DFT results

Calculations on Y<sub>2</sub>Cr<sub>2</sub>S<sub>5</sub> [P2<sub>1</sub>/m] with r²SCAN+rVV10 yield a volume of 20.1 Å³ per atom.
Calculations on SnNbSe<sub>4</sub> [P312] with r²SCAN+rVV10 yield a volume of 25.5 Å³ per atom.
Calculations on BiSbS<sub>3</sub> [R3m] (scheme: MBD-FI, parts: layers) with HSE06+TS (on r²SCAN+rVV10's structures) yield an exfoliation energy in HSE06+TS of 15.2 meV/Å².
Calculations on Sr<sub>2</sub>FeCrO<sub>5</sub> [P6<sub>3</sub>/mmc] with r²SCAN+U yield a calculated band gap of 1.19 eV.
With DFT-r2SCAN, we obtain for Ti<sub>6</sub>MnGe [Pmmn] a magnetic moment of 0.00 μB per atom.
With DFT-r2SCAN, we obtain for CaMgO2 [P2/m] a formation energy of -3.00 eV per atom.
With DFT-r2SCAN, we obtain for BaPt<sub>3</sub>O<sub>4</sub> [Pm-3n] a magnetic moment of 0.00 μB per atom.
With DFT-r2SCAN, we obtain for VGaSi<sub>2</sub> [Immm] a formation energy of 0.04 eV per atom.
Calculations on CoMnO3(OH) [Pc] with r²SCAN+rVV10 yield a largest atomic moment of 2.35 μB, a magnetisation of 0.00 T and a lead of parallel spins over the best other order of -48 meV per magnetic atom.
Calculations on a (11-20) slab of Sr<sub>7</sub>Sc<sub>6</sub>ZrO<sub>18</sub> [R-3] with DFT-r2SCAN yield an ionization energy of 5.89 eV.
With DFT-r2SCAN, we obtain for the (111) surface of La2Nb2O7 [Fd-3m] a surface energy of 0.72 J/m².
With DFT-r2SCAN, we obtain for LaBeSi<sub>2</sub> [C2/m] a density of 4.42 g/cm³, a cohesive energy of 4.71 eV/atom and a states at Fermi level of 0.312 per eV per atom.
With r²SCAN+rVV10, we obtain for NaIrSi [P4/nmm] a calculated band gap of 0.00 eV.
Calculations on a (211) slab of Au<sub>3</sub>AsSe<sub>4</sub> [I-42m] with r²SCAN+D4 yield a surface energy of 0.14 J/m².
With DFT-r2SCAN, we obtain for a (111) slab of Sc<sub>3</sub>Ti<sub>5</sub>Ni<sub>8</sub> [Pm-3m] (no spin) a surface energy of 1.82 J/m².
With r²SCAN+rVV10, we obtain for TiCoZnSb<sub>2</sub> [Pm] a magnetic moment of 0.00 μB per atom.